Simulation summary

Q: What does TPSSh give for Be1 Te2 Zn1 (Pm, No. 6)?
A: The theoretical band gap is 2.56 eV.